Calculated properties

We ran DFT-LDA on the point defect Cu_Fe in CsCl-type CoFe (1 of 16 replaced) and found that its density of states within about 0.4 eV of the Fermi level is 0.945 states/eV per atom, its spin polarisation near the Fermi level is -63.71 %, its net spin moment of the cell is 66.71 μB and its largest spin moment on one atom is 2.638 μB.
When the neutral point defect V_Zn (8-fold site) in Ca₂AgZn₅ in No. 11 (cell size N_atoms = 32) is calculated with HISS, the density of states within about 0.4 eV of the Fermi level is 0.376 states/eV per atom.